Q: What does DD-PBE0 on HSE06 geometries give for a calcium atom occupying a gallium lattice site neighboring a calcium atom occupying a gallium lattice site in wurtzite GaN (charge -1, spin 1/2, about Cs symmetry, nucleus: Ca with 4 N at 2.20 to 2.24 Å, part of the defect, 2.24 Å from the atom with the most spin) (remark: the isotropic part lacks core polarization)?
A: The ⁴³Ca Fermi contact coupling is -13.9 MHz and the anisotropic ⁴³Ca hyperfine constant b (A∥ = a + 2b) is -5.92 MHz.